rhombohedral GaCdPS (space group R3m) was studied in phonons at Γ and the response to a field (r2SCAN+rVV10), where its static relative permittivity supplied to AMSET equals 10.4 and its effective polar-optical-phonon (POP) energy equals 40 meV.
Within phonons at Γ and the response to a field (r2SCAN+rVV10), rock-salt MgS (space group Fm-3m) is found to have a static relative permittivity supplied to AMSET of 14.0 and an effective polar-optical-phonon (POP) energy of 51 meV.